Cd3Ta(H2PO3)8·4H2O (space group P1) was studied in r²SCAN+rVV10 (remark: the magnetic order is undecided), where its magnetization M equals 0.05 μB per atom. Within r²SCAN+rVV10, GeAsSe (space group Pnna) is found to have a density of 4.87 g/cm3, an energy above the convex hull of competing phases of -26 meV/atom and an atomisation energy per atom of 3.47 eV atom⁻¹. Experimentally, GeAsSe (Pnna) has a density of 5.03 g/cm³ (X-ray density, X-ray diffraction). HgRu15C64O64 (space group C2/m) was studied in hybrid DFT (HSE06), where its calculated lowest direct bandgap equals 2.90 eV and its calculated band gap with SOC equals 2.91 eV. the Li7Hg2(10-12) surface (space group P-3m1) was studied in DFT (r2SCAN) (remark: on (10−12), O nearest to Li, H to Hg), where its DFT-r2SCAN reaction barrier for H2O dissociation from the adsorbed molecular precursor equals 0.32 eV and its TS energy for H2O bond scission calculated with the r2SCAN meta-GGA equals -0.418 eV. Within HSE06+D3, DyWO4 (space group P2/c) (remark: 4f levels left out) is found to have a calculated lowest direct bandgap of 1.71 eV and a calculated band gap with SOC of 1.48 eV. the Zr3N2(013) surface (space group Fddd) was studied in r²SCAN+rVV10, where its specific surface energy equals 1.89 J/m^2. Sr4SnN4 (space group P-1) was studied in r²SCAN+rVV10, where its shear modulus G equals 34 GPa and its tensile modulus equals 88 GPa. Within DFT (r2SCAN), Ca3Ni2Sn3 (space group Cmcm) is found to have a magnetization M of 0.00 μB per atom.